DFT results

rutile stannic oxide, substitutional aluminum impurity at the tin site (AlSn), charge 0, spin 1/2, about C2v symmetry, nucleus: Sn with 6 O at 2.06 to 2.11 Å, 4.8 Å from the atom with the most spin by PBEsol on HSE06 geometries (remark: the isotropic part lacks core polarization) -> Fermi contact term of the ¹¹⁹Sn hyperfine interaction 22.2 MHz, axial component b of the tin-119 hyperfine tensor (A∥ = A_iso + 2b) 0.40 MHz